First-principles data

[r2SCAN+U, scaled to measurement] Mg2SiO4 (R-3): energy of Mn²⁺'s emission from r2SCAN+U = 2.49 eV
[r2SCAN+U, scaled to measurement] olivine-type Ca2SiS4 (remark: relaxed in a higher quartet, so perhaps too high): energy of Mn²⁺'s emission from r2SCAN+U = 1.69 eV
[r2SCAN+U, scaled to measurement] wurtzite-derived Zn3WN4: energy of Mn²⁺'s emission from r2SCAN+U = 2.20 eV
[r2SCAN+U, scaled to measurement] MgAl2Se2S2 (R-3m): energy of Mn²⁺'s emission from r2SCAN+U = 1.70 eV
[r2SCAN+U, scaled to measurement] Mg2Al2Se4S (P-3m1): energy of Mn²⁺'s emission from r2SCAN+U = 1.74 eV
[r2SCAN+U, scaled to measurement] rock-salt CaO (Fm-3m): energy of Mn²⁺'s emission from r2SCAN+U = 2.05 eV
[r2SCAN+U, scaled to measurement] ZnAlON (Pmc2_1): energy of Mn²⁺'s emission from r2SCAN+U = 1.80 eV
[r2SCAN+U, scaled to measurement] perovskite KMgF3: energy of Mn²⁺'s emission from r2SCAN+U = 2.01 eV
[r2SCAN+U, scaled to measurement] CaGeF6 (Fm-3m): energy of Mn²⁺'s emission from r2SCAN+U = 2.53 eV
[r2SCAN+U, scaled to measurement] double perovskite Ca3WO6: energy of Mn²⁺'s emission from r2SCAN+U = 1.78 eV
[r2SCAN+U, scaled to measurement] sodalite-type Ca4Al6O13: energy of Mn²⁺'s emission from r2SCAN+U = 2.58 eV
[r2SCAN+U, scaled to measurement] AgMg2F5 (Cmcm): energy of Mn²⁺'s emission from r2SCAN+U = 2.13 eV
[r2SCAN+U, scaled to measurement] MgGa2SiN4 (I-42m): energy of Mn²⁺'s emission from r2SCAN+U = 1.98 eV
[r2SCAN+U, scaled to measurement] CdZn3Ge4N8 (P1): energy of Mn²⁺'s emission from r2SCAN+U = 2.25 eV
[r2SCAN+U, scaled to measurement] Mg3CdS4 (P-43m): energy of Mn²⁺'s emission from r2SCAN+U = 2.30 eV
[r2SCAN+U, scaled to measurement] Mg6TiO8 (Fm-3m): energy of Mn²⁺'s emission from r2SCAN+U = 1.72 eV